{"compound": "Au6Cs3KS5", "space_group": "P31m, #157", "method": "r2SCAN+rVV10", "nearest neighbours (Au–S) [Å]": 2.31, "nearest neighbours (K–S) [Å]": 3.27, "nearest neighbours (Cs–S) [Å]": 3.48}
{"compound": "Cu3Mg4", "space_group": "P6/mmm, #191", "method": "r2SCAN", "nearest neighbours (Cu–Cu) [Å]": 2.50, "nearest neighbours (Mg–Mg) [Å]": 2.59}
{"compound": "SrY8", "space_group": "Fmmm, #69", "method": "r2SCAN", "nearest neighbours (Y–Y) [Å]": 3.46, "nearest neighbours (Sr–Y) [Å]": 3.70}
{"compound": "BSi6Y10", "space_group": "P-31m, #162", "method": "r2SCAN", "nearest neighbours (Y–B) [Å]": 2.55, "nearest neighbours (Y–Si) [Å]": 2.94}
{"compound": "Rb3S3V", "space_group": "P2_1/c, #14", "method": "r2SCAN+rVV10", "nearest neighbours (V–S) [Å]": 2.27, "nearest neighbours (Rb–S) [Å]": 3.23}
{"compound": "MgNiO6Si2", "space_group": "Pbca, #61", "method": "r2SCAN+U", "nearest neighbours (Si–O) [Å]": 1.59, "nearest neighbours (Ni–O) [Å]": 1.99, "nearest neighbours (Mg–O) [Å]": 2.01}
{"compound": "IrNaO4Pt", "space_group": "Imma, #74", "method": "r2SCAN", "nearest neighbours (Pt–O) [Å]": 2.04, "nearest neighbours (Ir–O) [Å]": 2.07, "nearest neighbours (Na–O) [Å]": 2.25}
{"compound": "BaCuTe2", "space_group": "I-4m2, #119", "method": "r2SCAN+rVV10", "nearest neighbours (Cu–Te) [Å]": 2.57, "nearest neighbours (Ba–Te) [Å]": 3.60}
{"compound": "Ca2In2Mg15", "space_group": "R-3m, #166", "method": "r2SCAN", "nearest neighbours (Mg–Mg) [Å]": 2.97, "nearest neighbours (In–In) [Å]": 3.05, "nearest neighbours (Ca–In) [Å]": 3.49}
{"compound": "CaFeGe2Pd", "space_group": "I-4m2, #119", "method": "r2SCAN", "nearest neighbours (Fe–Ge) [Å]": 2.48, "nearest neighbours (Pd–Ge) [Å]": 2.48, "nearest neighbours (Ca–Ge) [Å]": 3.21}
{"compound": "Na2Mg(SeO4)2·2H2O", "space_group": "P-1", "method": "r2SCAN", "nearest neighbours (H–O) [Å]": 0.98, "nearest neighbours (Se–O) [Å]": 1.63, "nearest neighbours (Mg–O) [Å]": 2.03, "nearest neighbours (Na–O) [Å]": 2.36}
{"compound": "NbPd9Zr2", "space_group": "P4/mmm, #123", "method": "r2SCAN", "nearest neighbours (Nb–Pd) [Å]": 2.80, "nearest neighbours (Pd–Pd) [Å]": 2.80, "nearest neighbours (Zr–Pd) [Å]": 2.82}
{"compound": "Br4CsNiTl", "space_group": "P2_1/m, #11", "method": "r2SCAN+U+rVV10", "nearest neighbours (Ni–Br) [Å]": 2.38, "nearest neighbours (Tl–Br) [Å]": 3.33, "nearest neighbours (Cs–Br) [Å]": 3.56}
{"compound": "full-Heusler Fe2SnV", "method": "r2SCAN", "nearest neighbours (Fe–Sn) [Å]": 2.61, "nearest neighbours (Fe–V) [Å]": 2.61}
{"compound": "F4H2O2Zn3", "space_group": "Pnnm, #58", "method": "r2SCAN", "nearest neighbours (O–H) [Å]": 0.97, "nearest neighbours (Zn–O) [Å]": 1.97, "nearest neighbours (Zn–F) [Å]": 2.01}
{"compound": "YPtCuGa2", "space_group": "P4/nmm", "method": "r2SCAN", "nearest neighbours (Cu–Ga) [Å]": 2.43, "nearest neighbours (Pt–Ga) [Å]": 2.47, "nearest neighbours (Y–Pt) [Å]": 3.16}
{"compound": "As2Ca3InN", "space_group": "Immm, #71", "method": "r2SCAN", "nearest neighbours (In–N) [Å]": 2.21, "nearest neighbours (Ca–N) [Å]": 2.30, "nearest neighbours (Ca–As) [Å]": 3.00}
{"compound": "MnO10Si4Zn", "space_group": "P4/ncc, #130", "method": "r2SCAN+U", "nearest neighbours (Si–O) [Å]": 1.60, "nearest neighbours (Zn–O) [Å]": 2.05, "nearest neighbours (Mn–O) [Å]": 2.13}
{"compound": "BiCuPtSe3", "space_group": "P2_12_12_1, #19", "method": "r2SCAN", "nearest neighbours (Cu–Se) [Å]": 2.37, "nearest neighbours (Pt–Se) [Å]": 2.46, "nearest neighbours (Bi–Se) [Å]": 2.80}
{"compound": "O5Pb2Ru", "space_group": "I4mm, #107", "method": "r2SCAN+rVV10", "nearest neighbours (Ru–O) [Å]": 1.69, "nearest neighbours (Pb–O) [Å]": 2.37}
{"compound": "Cs2YGaCl6", "space_group": "P21/c", "method": "r2SCAN+rVV10", "nearest neighbours (Y–Cl) [Å]": 2.63, "nearest neighbours (Ga–Cl) [Å]": 2.89, "nearest neighbours (Cs–Cl) [Å]": 3.50}
{"compound": "Cs3Dy2PmTe6", "space_group": "C2/m, #12", "method": "r2SCAN+rVV10", "nearest neighbours (Dy–Te) [Å]": 3.10, "nearest neighbours (Pm–Te) [Å]": 3.16, "nearest neighbours (Cs–Te) [Å]": 3.74}
{"compound": "Br7Fe2Rb2", "space_group": "P1, #1", "method": "r2SCAN+U+rVV10", "nearest neighbours (Fe–Br) [Å]": 2.34, "nearest neighbours (Rb–Br) [Å]": 3.36}
{"compound": "ordered Cs0.5Li0.5ReO4", "space_group": "P-3m1, #164", "method": "r2SCAN", "nearest neighbours (Re–O) [Å]": 1.73, "nearest neighbours (Li–O) [Å]": 2.11, "nearest neighbours (Cs–O) [Å]": 3.19}